DFT results

When a (100) film of Zr2PtSi2Ge (about 8 Å thick (on the ordered crystal's own axes)) is calculated with HSE12, the calculated band-gap energy is 0.00 eV. We ran LDA on the C54 titanium digermanide(010) surface (No. 70) (slab thickness = 6.4 Å) and found that its calculated band-gap energy is 0.00 eV. As measured, bulk TiGe2 (Fddd) has a band gap of 0 eV (metallic, no gap). When orthorhombic LaYNiCu (No. 38) is calculated with r2SCAN+rVV10, the calculated band-gap energy is 0.00 eV. When Hf3PtSe8 (C2/m) is calculated with HSE06+D3, the calculated band-gap energy is 0.98 eV. When La4AgPdNi6As8 (I-42m) is calculated with r²SCAN, the calculated band-gap energy is 0.00 eV. When monoclinic Y<sub>2</sub>Nb<sub>3</sub>C<sub>4</sub> (No. 12) is calculated with PBEsol, the calculated band-gap energy is 0.00 eV. We ran PBEsol on the tetragonal Ir<sub>5</sub>Pt(110) surface (No. 123) (slab thickness = 5.8 Å) and found that its calculated band-gap energy is 0.00 eV. We ran PBEsol on the (100) surface plane of orthorhombic AgGaS<sub>2</sub> (silver gallium sulfide) (No. 31) (slab thickness = 5.8 Å) and found that its calculated band-gap energy is 1.54 eV. Experiment gives bulk AgGaS2 (chalcopyrite, I-42d) a band gap of 2.75 eV. We ran PBEsol on the tetragonal BeHg<sub>3</sub>S<sub>4</sub>(100) surface (No. 121) (slab thickness = 5.6 Å) and found that its calculated band-gap energy is 1.10 eV. We ran WC on tetragonal Nb<sub>6</sub>NiCu (No. 139) and found that its calculated band-gap energy is 0.00 eV. When PdTeO3 (C2/m) is calculated with HSE06, the calculated band-gap energy is 2.46 eV. We ran PBEsol on the (101) surface of Fe5Co3Pd2 (P4/mmm) (10.8 Å film) and found that its calculated band-gap energy is 0.00 eV. We ran LDA (VWN) on cubic AgAl (No. 227) and found that its calculated band-gap energy is 0.00 eV. When triclinic BaAg<sub>2</sub>SnTe<sub>3</sub>Se (No. 1) is calculated with HSE06, the calculated band-gap energy is 0.82 eV. When monoclinic InAl<sub>3</sub>AsSb<sub>3</sub> (No. 8) is calculated with HSEsol, the calculated band-gap energy is 0.99 eV. We ran HSE06 on the hexagonal Mn<sub>2</sub>AsSb(11-20) surface (No. 187) (slab thickness = 3.7 Å) and found that its calculated band-gap energy is 0.00 eV. When orthorhombic TiVMo<sub>2</sub>Pd<sub>2</sub> (No. 74) is calculated with HSE06, the calculated band-gap energy is 0.00 eV. We ran LDA on monoclinic SnPtS<sub>4</sub> (No. 10) and found that its calculated band-gap energy is 0.90 eV. When the (001) surface plane of orthorhombic Sc<sub>2</sub>Se<sub>3</sub> (scandium(III) selenide) (No. 70) (slab thickness = 11.4 Å) is calculated with HSE06, the calculated band-gap energy is 2.02 eV. As measured, bulk Sc2Se3 (Fddd) has a band gap of 2.13 eV. When monoclinic CuNiZn<sub>2</sub>Ge (No. 10) is calculated with HSE06, the calculated band-gap energy is 0.00 eV. When the monoclinic AuZn<sub>5</sub>(010) surface (No. 11) (slab thickness = 8.0 Å) is calculated with r²SCAN, the calculated band-gap energy is 0.00 eV. When the trigonal K<sub>2</sub>MgCoH<sub>6</sub>(11-20) surface (No. 164) (slab thickness = 8.6 Å) is calculated with LDA, the calculated band-gap energy is 0.00 eV. We ran revM11 on orthorhombic Li<sub>3</sub>TaNb<sub>2</sub>Co<sub>3</sub>Al<sub>3</sub> (No. 44) (remark: doubtful: the step to a band edge, which was taken from another method's bands, may not hold here) and found that its calculated band-gap energy is 5.64 eV. We ran HSE06 on trigonal Ta<sub>2</sub>W<sub>3</sub>Mo<sub>4</sub> (No. 164) and found that its calculated band-gap energy is 0.00 eV.